Simulation summary

Compound & Symmetry & System & Theory & Remark & Result \\
\hline
cubic BAs & F-43m & interstitial Cu, in the growth that favours it most, with chemical potentials relative to the elements of -0.09 eV for Cu & r2SCAN with HSE06 band edges + a hydrogenic model with r2SCAN's band mass & a lower state may be missing; not checked against measurements & defect formation energy of the 0 charge state for E$_{F}$ at the valence band edge 4.56 eV \\
a-MoO$_{3}$ surface (4.1 OH nm⁻²) representing the native oxide of molybdenum & - & reaction O-H* + Mo(NtBu)2(NMe2)2 → O-Mo(NtBu)(NHtBu)(NMe2)2* (Mo(NtBu)2(NMe2)2 = bis(tert-butylimido)bis(dimethylamido)molybdenum), 1.46 nm² cell & r2SCAN+rVV10 & one patch of a glass that a learned potential made & net Bader charge of the reacting H atom at the TS 0.55 e; net Bader charge of the reacting Mo atom at the TS 2.34 e; net Bader charge of the reacting N atom at the TS -1.15 e \\
Ta$_{2}$Se$_{3}$ & #11 & r2SCAN structure, axes b < a < c & PBEsol + Boltzmann transport with a constant mean free path & the same calculation in r2SCAN missed its lab check; a component's sign depends on the scattering that is assumed; so anisotropic that a polycrystal's value can lie far from the mean & direction-averaged ordinary low-field Hall coefficient R$_{H}$ at 295 K (negative for electrons) -0.055 ×10⁻¹⁰ m³/C \\
SiH$_{2}$⁻ + OH channel of dissociative attachment to SiH$_{2}$(OH) in the gas phase & - & - & B2GP-PLYP-D3(BJ)//ωB97X-D3(BJ) & not checked against measurements & thermochemical threshold at 0 K 3.28 eV \\